Within DFT (r2SCAN), Ba3InGa2O8 (C2/m) is found to have a first-neighbor distance r(Ga–O) of 1.83 Å, a first-neighbor distance r(In–O) of 2.14 Å and a first-neighbor distance r(Ba–O) of 2.55 Å. Within r2SCAN+rVV10, Li3UTe4 (P2/c) is found to have a tellurium 5p band centre (filled states only, valence band top at zero) of -1.78 eV. Within r2SCAN+U, bismuth chromite (C2/c, No. 15) is found to have an elastic constant C$_{11}$ of 253 GPa, an elastic constant C$_{12}$ of 68.2 GPa, an elastic constant C$_{13}$ of 113 GPa, an elastic constant C$_{22}$ of 227 GPa, an elastic constant C$_{23}$ of 80.7 GPa and an elastic constant C$_{33}$ of 273 GPa. CaRhBi$_{2}$ (P4/nmm, No. 129) was studied in r2SCAN+rVV10, where its average volume per atom equals 25.3 Å^3/atom. Within DFT (r2SCAN), MgCuZn3 (Cmcm) is found to have an ε$_{2}$ at 0.5 eV excluding the intraband (Drude) term of 117, an ε$_{2}$ at 0.75 eV excluding the intraband (Drude) term of 85, an ε$_{2}$ at 1 eV excluding the intraband (Drude) term of 62, an ε$_{2}$ at 1.25 eV excluding the intraband (Drude) term of 51, an ε$_{2}$ at 1.5 eV excluding the intraband (Drude) term of 35 and an ε$_{2}$ at 2 eV excluding the intraband (Drude) term of 23. Ca$_{2}$TaMoO$_{6}$ (P2$_{1}$/c, No. 14) was studied in r2SCAN+U shifted to the HSE06 gap, where its n at 589 nm along the indicatrix axis 11° from the crystallographic c axis equals 2.31, its 589 nm refractive index along an indicatrix axis inclined at 24° to a equals 2.32 and its refractive index n along [010] at λ = 589 nm equals 2.34. Within DFT (r2SCAN), Pd3Pb2S2 (R-3m) is found to have an electronic density of states at the Fermi level N(E$_{F}$) of 0.26 per eV per atom. Tl$_{2}$MoI$_{4}$Cl$_{2}$ (P$\bar{1}$, No. 2) was studied in r2SCAN+U+rVV10, where its principal EFG component V$_{zz}$ at the Tl site equals -5.41 ×10²¹ V/m², its Tl-site field-gradient asymmetry parameter equals 0.60, its principal EFG component V$_{zz}$ at the Mo site equals -5.53 ×10²¹ V/m², its Mo-site field-gradient asymmetry parameter equals 0.18, its Mo quadrupolar coupling constant C$_{Q}$ (absolute value) equals 2.94 MHz and its highest NQR transition frequency for Mo equals 0.877 MHz. Th$_{4}$Si$_{2}$AsSe (I4/mmm, No. 139) was studied in r2SCAN+rVV10, where its partial DOS of Th 6d states at E$_{F}$ per eV and Th atom equals 0.57, its partial DOS of Th 5f states at E$_{F}$ per eV and Th atom equals 0.35, its partial DOS of Si 3p states at E$_{F}$ per eV and Si atom equals 0.25, its partial DOS of As 4s states at E$_{F}$ per eV and As atom equals 0.003, its partial DOS of As 4p states at E$_{F}$ per eV and As atom equals 0.090 and its partial DOS of Se 4p states at E$_{F}$ per eV and Se atom equals 0.043. Zr$_{3}$SnN (Cmcm, No. 63) was studied in DFT (r2SCAN), where its ε$_{2}$ at 0.5 eV excluding the intraband (Drude) term equals 48, its ε$_{2}$ at 0.75 eV excluding the intraband (Drude) term equals 37, its ε$_{2}$ at 1 eV excluding the intraband (Drude) term equals 30, its ε$_{2}$ at 1.25 eV excluding the intraband (Drude) term equals 24, its ε$_{2}$ at 1.5 eV excluding the intraband (Drude) term equals 22 and its ε$_{2}$ at 2 eV excluding the intraband (Drude) term equals 15. Zn2FeTaO6 (P21/m) was studied in r2SCAN+U, where its absolute value of the spin moment μ$_{S}$ at the Fe site (SOC included) equals 4.02 μ_B. Within r2SCAN+U, Na$_{2}$ScPuO$_{6}$ (R$\bar{3}$, No. 148) is found to have an average volume per atom of 12.7 Å^3/atom.